Compound; Space group; System; Method; Remark; Result
SiC; P63mc; interstitial H at the single Shockley stacking fault (4,2) on (0001), 6H polytype, Zhdanov numbers counted towards the Si face, charge +1; HSE06 on r2SCAN geometries; not checked against measurements; segregation energy at the lowest site near the fault centre, negative if bound, from the lower-energy side of the polar fault 0.000 eV
substitutional Ir at the Co site 3.0 Å below the Co/Si-terminated CoSi(100) surface; -; -; r2SCAN+rVV10 on rescaled rev-vdW-DF2 geometries; "the same calculation in rev-vdW-DF2 missed its lab check on pure metals; the slab may have a lower magnetic state"; E_seg (vs. equivalent site 4.3 Å deep, negative when this site is preferred) -0.12 eV
Al-terminated NiAl(100) with one Al atom in the surface plane replaced by S; -; -; r2SCAN+rVV10 on rescaled rev-vdW-DF2 geometries; "the same calculation in rev-vdW-DF2 missed its lab check on pure metals; metastable, as the impurity lies over 1 eV lower away from the site"; E_seg (vs. equivalent site 5.7 Å deep, negative when this site is preferred) -2.62 eV
Cd1 Se1; P63mc, no. 186; In replacing Cd at the I_2 fault, (0001) plane,, in the q = +1 charge state; HSE06 on r2SCAN geometries (VASP); "not checked against measurements; uncertain by about 0.01 eV from the potential step across the fault"; "dopant segregation energy at the site closest to the fault plane, taken from the side of the polar fault with the lower dopant energy, negative values meaning segregation is favored 0.026 eV; dopant segregation energy at the most favorable site near the fault, taken from the side of the polar fault with the lower dopant energy, negative values meaning segregation is favored -0.001 eV"